[WC] β-molybdenum monoboride, +1% (010) biaxial strain, out-of-plane dimension fixed: density of states within about 0.2 eV of the Fermi level = 0.464 states/eV per atom, mean Fermi velocity = 5.651 10⁵ m/s
[DFT-r2SCAN] monoclinic Ag2B2Te3Se (C2): mean electron mass = 0.24 electron masses
[r²SCAN+rVV10] rhombohedral HfSe2 (hafnium diselenide) (R-3m), (0001) biaxial strain, ε = +3%: theoretical band gap = 1.01 eV [lab value: unstrained HfSe2 (P-3m1): band gap 1.13 eV]
[HISS] orthorhombic CaCrOTe (Pmn21) (remark: doubtful: it relaxed to a cell whose proportions differ from the given one's by over 8%): theoretical band gap = 0.53 eV
[SOGGA11] hexagonal Pd2Ge (P-62m), (0001) biaxial strain, ε = +2%: theoretical band gap = 0.00 eV
[DFT-r2SCAN] orthorhombic W3S8O (Cmmm): volume = 26.3 Å³ per atom
[r²SCAN+D3(BJ)-ATM] Hf2Cu3Ga (R-3m): net moment = 0.34 μB per atom
[DFT-PBEsol] monoclinic LuFCl2 (C2/c): elastic Debye temperature = 261.8 K
[SOGGA11] monoclinic SrCa2In2As4 (C2/m): volume = 30.9 Å³ per atom
[PET-OMat-S (machine-learned potential)] tetragonal Cs2MnI5Br (I4mm): shear modulus (Hill average) = 4.02 GPa, Young's modulus (Hill average) = 10.16 GPa, elastic constant C11 = 13.25 GPa, elastic constant C12 = 3.19 GPa, elastic constant C13 = 5.08 GPa, elastic constant C33 = 10.88 GPa
[HSEsol] cubic Sc6Ga2O (Fm-3m): theoretical band gap = 0.00 eV
[DFT-PBEsol] tetragonal SrCa2LaNi (P4/mmm): bulk modulus = 29 GPa
[rVV10] monoclinic InAlGa2TeSe3 (Cm), (100) biaxial strain, ε = +0.8%: volume = 28.9 Å³ per atom
[rVV10] rhombohedral Sn2BiSbSe5 (R3m): volume = 29.7 Å³ per atom
[r²SCAN+D3(BJ)] anorpiment (arsenic trisulfide): energy of formation = -0.23 eV per atom [lab value: As2S3 (orpiment, P21/c): formation enthalpy -96.2 kJ/mol (298.15 K)]
[DFT-r2SCAN] triclinic Na2La4Ta2S11O (P1), pressurized to 1.5 GPa: longest distance from La to its first shell of neighbours = 3.273 Å, change in volume = -2.535 %
[PET-MAD-S 1.6 (machine-learned potential)] orthorhombic NbWV2Si4 (Pmm2) (remark: doubtful: it relaxed to a cell whose proportions differ from the given one's by over 8%): shear modulus (Hill average) = 49.05 GPa, Young's modulus (Hill average) = 134.8 GPa, Poisson's ratio (Hill average) = 0.374, longitudinal speed of sound in a polycrystal = 5.794 km/s, transverse speed of sound in a polycrystal = 2.600 km/s, elastic Debye temperature = 361.9 K
[DFT-r2SCAN] SrPbSO6 (P312): lowest optical phonon at the zone centre (negative if imaginary) = 64.47 cm⁻¹, mean electronic relative permittivity = 3.893, long-wavelength refractive index (mean over directions) = 1.973, birefringence (extraordinary less ordinary index) = -0.364
[DFT-HSE06] cubic Zn6TiO8 (Fm-3m), under uniaxial strain of +0.75% in the [111] direction: theoretical band gap = 3.28 eV
[DFT-r2SCAN] cubic MoIr3 (Pm-3m): lattice constant a = 3.870 Å, density = 19.27 g/cm³, mean distance to the nearest neighbour = 2.737 Å, mean distance from Mo to its 12 nearest neighbours = 2.737 Å
[PET-MAD-S 1.6+D3(BJ) (machine-learned potential)] monoclinic Sn2HfGeN4 (Cm), under uniaxial strain of +2% in the [010] direction: energy relative to the unstrained cell = 3.439 meV/atom, uniaxial stress, positive in tension = 3.612 GPa
[DFT-HSE06] rhombohedral NiSnF6 (R-3), under uniaxial strain of -3% in the [0001] direction, other dimensions fixed: net moment = 0.25 μB per atom
[SG4] Cu3Au-type HfPt3, (001) biaxial strain, ε = -1.5% (remark: without LO-TO splitting): top optical phonon = 182 cm⁻¹
[WC] monoclinic MnNb2O6 (manganese niobate) (C2/m): largest spin moment on one atom = 4.581 μB